HSE06 predicts that PtZr6Sb2 [No. 157] has a density of states within about 0.4 eV of the Fermi level of 0.492 states/eV per atom. BEEF-vdW predicts that Ir3Ru3V2 [No. 6] has a density of states within about 0.4 eV of the Fermi level of 0.977 states/eV per atom. LDA predicts that the (11-20) surface of Ge5Si4C [No. 160] (thickness t = 5.7 Å) has a work function of 4.65 eV. HSE06 predicts that a neutral missing Al atom (site 3 of 3) in Al6PAs5 [No. 115] (simulation box of 48 atoms) has a calculated gap between filled and empty levels of 0.000 eV. r2SCAN+D3(BJ) predicts that ordered AlTe0.25Se0.25S0.5 [No. 8] has a volume of 24.8 Å³/atom. HSE06 predicts that the (1 0 0) surface of ordered Rb0.5Li0.5Cl [No. 63] (thickness t = 10.2 Å) has a calculated band gap of 5.86 eV. HSE06 gives a neutral Cu interstitial in Mo2FeCsO8 [No. 147] (36-site supercell, all Δμ = 0 relative to the elemental phases) (remark: not the ground state; doubtful: it includes the strain energy of another functional's geometry) a formation energy of 1.15 eV. WC gives the (10-10) surface of AuPdSb2 [No. 164] (thickness t = 14.7 Å) a density of states within about 0.2 eV of the Fermi level of 0.467 states/eV per atom.